First-principles data

| Compound | Space group | Case | Functional | Volume [Å³/atom] |
|---|---|---|---|---|
| monoclinic TiK2Br4I2 | C2/m | pressure: 3 GPa | SevenNet-l3i5 (machine-learned potential) | 30.5 |
| monoclinic LaSrAsSe | P21/m | - | DFT-PBEsol | 29.4 |
| rhombohedral FeLa2MgO6 | R-3 | - | DFT-r2SCAN | 11.5 |
| ScGa2AlN4 | Pm | - | PET-OMAD-S+D3(BJ) (machine-learned potential) | 11.6 |
| monoclinic FeCuBr2I2 | C2 | - | DFT-HSE06 | 36.7 |
| inverse Heusler GaFeTi2 | F-43m | uniaxial strain ε = -1.2% along [111] | DFT-PBEsol | 13.4 |
| orthorhombic Sn2SrSe3 | Immm | uniaxial strain ε = +1.2% along [010] | DFT-r2SCAN | 29.0 |
| tetragonal Ga3InCo4La2 | P-4m2 | uniaxial strain ε = +0.5% along [001] | DFT-PBEsol | 17.3 |